Computed values

F occupying the oxygen site in a-InGaZnO4 cooled from the melt at 270 K/ps, O position, pre-defect bond distances (Å): 1.88 (Ga), 2.18 (In), 2.22 (Ga), 2.30 (In) by DD-PBE0 (remark: a learned potential made the glass; not checked against measurements; one site in one model; may include the glass's own relaxation; includes a lasting rearrangement of the glass) => transition level ε(-/+) measured down from the CBM 0.03 eV